| compound | system | theory | remark | decadic logarithm of the uptake rate ratio r(Pt(111))/r(HfO₂) at 250 °C |
|---|---|---|---|---|
| bare Pt(111) versus amorphous HfO2 with 6.7 OH per nm² | initial uptake of MoO2Cl2 after the inhibitor (dimethylamino)trimethylsilane (100 Pa; a layer with a one-molecule gap in each cell wherever it stays), precursor at 10 Pa | transition-state theory on r²SCAN+rVV10 (no better than guessing on published processes) | this method missed its lab check on sticking probabilities; first steps on ideal surfaces, not a film's selectivity; one patch of a glass that a learned potential made; this approach missed its lab check on selectivity; uptake on Pt(111) may be too high | 0.0 |